3C-SiC, indium-on-carbon substitution by HSE06 (remark: not checked against measurements) → (2+/3+) triple donor level above the valence band 0.46 eV, (2+/3+) triple donor level below the conduction band 1.76 eV, (+/2+) double donor level above the valence band 1.20 eV, (+/2+) double donor level below the conduction band 1.03 eV, (0/+) donor level above the valence band 1.59 eV, (0/+) donor level below the conduction band 0.64 eV